{"compound": "Cl₂F₂PbTl₂", "space_group": "I4/mmm, no. 139", "method": "r²SCAN+rVV10 shifted to the HSE06 gap", "optical absorption edge at 1 μm⁻¹ (direct transitions only) [eV]": 3.67, "calculated absorption threshold measured from the band-gap energy [eV]": 0.21, "optical absorption edge at 10 μm⁻¹ (direct transitions only) [eV]": 4.20, "direct contribution to the absorption coefficient at 589 nm [per μm]": 0.00, "photovoltaic efficiency limit of a 0.5 μm film from direct optical transitions [%]": 0.6}
{"compound": "MgZn3Sb3", "space_group": "R-3", "system": "121Sb Mössbauer spectrum", "method": "DFT-r2SCAN", "isomer shift at Sb nuclei (InSb standard) [mm/s]": 0.00, "Sb Mössbauer quadrupole coupling constant e²qQ [mm/s]": -2.07, "electric field gradient (EFG) V_zz at antimony nuclei [×10²¹ V/m²]": 4.73, "antimony electric field gradient (EFG) asymmetry parameter": 0.81}
{"compound": "Sc12Co6Sn", "space_group": "Im-3", "method": "DFT-r2SCAN", "size of the Co NMR quadrupolar coupling C_Q [MHz]": 64.2, "frequency of the uppermost Co NQR line [MHz]": 13.1, "electric field gradient (EFG) V_zz at tin nuclei [×10²¹ V/m²]": 0.00}
{"compound": "Cs₂F₁₂LiTi₃", "space_group": "R-3m, no. 166", "method": "r²SCAN+U", "average spin moment per Ti atom including induced moments [μ_B]": 1}
{"compound": "Co₂Ge₂Sc", "space_group": "I4/mmm, no. 139", "method": "DFT-r2SCAN", "average Bader volume of Sc [Å³]": 11.5, "average Bader volume of Co [Å³]": 13.2, "average Bader volume of Ge [Å³]": 17.5}
{"compound": "CsCl-type AlSc", "method": "DFT-r2SCAN", "CIELAB lightness L*": 82, "a* (CIELAB colour)": -1, "CIELAB b*": 5, "colour coordinate C* (CIELAB)": 5}
{"compound": "AmO₉Ra₃Sc₂", "space_group": "P-3m1, no. 164", "method": "DFT-r2SCAN", "net magnetization [T]": 0.15}
{"compound": "AgNpRbSe₃", "space_group": "Cmcm, no. 63", "method": "r²SCAN+rVV10", "average Bader volume of Rb [Å³]": 27.6, "average Bader volume of Ag [Å³]": 20.6, "average Bader volume of Np [Å³]": 20.2, "average Bader volume of Se [Å³]": 33.6}